1. RbLaRu2O6 (P4/mmm), neutral O vacancy (site 1 of 3), 30-atom cell, from the pure elements: DFT-PBE defect formation energy 2.53 eV
2. Cu-Hf-Zr compound CuHfZr (No. 12): PW91 N(E) within ~0.4 eV of EF 0.988 states/eV per atom